Computed values

SiO2(101) (α-cristobalite, 4.9 single silanols/nm²), loss peak (mostly the O-H stretch of weakly hydrogen-bonded OH bonded to Si; the higher in wavenumber of 2 such) in the infrared difference spectrum (after less before, reacting groups only, field normal to the surface, 20 cm-1 line width) of the step O-H* + Ir(MeCp)(chd) → O-Ir(chd)* + MeCpH (chd = 1,3-cyclohexadiene), cell area 1.6 nm² by r2SCAN+rVV10 (remark: such values missed their lab check in r2SCAN+rVV10; the product may have lower forms) -> vibrational frequency in the harmonic approximation 3772 cm^-1